First-principles data

BiITe/Cu2WS4 heterobilayer by r2SCAN+rVV10 with HSE06 band edges -> conduction band offset of the top layer with respect to the bottom layer -0.788 eV
MoTeS/GaSe heterobilayer by r2SCAN+rVV10 with HSE06 band edges -> conduction band offset of the top layer with respect to the bottom layer -1.36 eV
BN on ZrSSe by r2SCAN+rVV10 with HSE06 band edges -> conduction band offset of the top layer with respect to the bottom layer 3.90 eV
ZrS2/InSe heterobilayer by r2SCAN+rVV10 with HSE06 band edges -> conduction band offset of the top layer with respect to the bottom layer -0.884 eV
GeSe/WSe2 heterobilayer by r2SCAN+rVV10 with HSE06 band edges -> conduction band offset of the top layer with respect to the bottom layer 0.380 eV
CaFI/HfNI heterobilayer by r2SCAN+rVV10 with HSE06 band edges -> conduction band offset of the top layer with respect to the bottom layer 2.07 eV
Mg(OH)2/MoSeTe heterobilayer by r2SCAN+rVV10 with HSE06 band edges -> conduction band offset of the top layer with respect to the bottom layer 2.36 eV
YOBr/In2Se3-tet heterobilayer by r2SCAN+rVV10 with HSE06 band edges -> conduction band offset of the top layer with respect to the bottom layer 1.84 eV
PbFI/In2Se3-oct heterobilayer by r2SCAN+rVV10 with HSE06 band edges -> conduction band offset of the top layer with respect to the bottom layer 1.15 eV
SnO/MoS2 heterobilayer by r2SCAN+rVV10 with HSE06 band edges -> conduction band offset of the top layer with respect to the bottom layer 1.89 eV
MoxW1−xTe2 (x = 0.75)/WTeS heterobilayer by r2SCAN+rVV10 with HSE06 band edges -> conduction band offset of the top layer with respect to the bottom layer 0.624 eV
GaGeTe/SnS heterobilayer by r2SCAN+rVV10 with HSE06 band edges -> conduction band offset of the top layer with respect to the bottom layer -0.824 eV
MoxW1−xSe2 (x = 0.5)/WSeS heterobilayer by r2SCAN+rVV10 with HSE06 band edges -> conduction band offset of the top layer with respect to the bottom layer 0.306 eV
PtTe2 on MoTeSe by r2SCAN+rVV10 with HSE06 band edges -> conduction band offset of the top layer with respect to the bottom layer 0.175 eV
MgAl2S4/antimonene heterobilayer by r2SCAN+rVV10 with HSE06 band edges -> conduction band offset of the top layer with respect to the bottom layer 0.429 eV
CaI2/In2Se3-oct heterobilayer by r2SCAN+rVV10 with HSE06 band edges -> conduction band offset of the top layer with respect to the bottom layer 2.94 eV